DFT results

Calculations on ordered Mg0.75Cd0.25O (Cmmm) with r2SCAN shifted to the HSE06 gap yield a direct absorption edge (α = 1 μm⁻¹) of 4.61 eV, a calculated blueshift of the absorption onset from the bandgap of 0.62 eV, a direct absorption edge (α = 10 μm⁻¹) of 5.14 eV, a coefficient of direct absorption for 589 nm light of 0.00 per μm and an ideal PCE at 0.5 μm absorber thickness (direct transitions only) of 0.0 %. With r2SCAN+rVV10 shifted to the HSE06 gap, we obtain for CaC8O4F4·4H2O (P21/m) a direct absorption edge (α = 1 μm⁻¹) of 4.63 eV, a calculated blueshift of the absorption onset from the bandgap of 0.06 eV, a direct absorption edge (α = 10 μm⁻¹) of 4.65 eV, a coefficient of direct absorption for 589 nm light of 0.00 per μm and an ideal PCE at 0.5 μm absorber thickness (direct transitions only) of 0.0 %. With r2SCAN shifted to the HSE06 gap, we obtain for Mg4O9Sb2 (P-1) a direct absorption edge (α = 1 μm⁻¹) of 4.46 eV, a calculated blueshift of the absorption onset from the bandgap of 0.24 eV, a direct absorption edge (α = 10 μm⁻¹) of 5.80 eV, a coefficient of direct absorption for 589 nm light of 0.00 per μm and an ideal PCE at 0.5 μm absorber thickness (direct transitions only) of 0.0 %.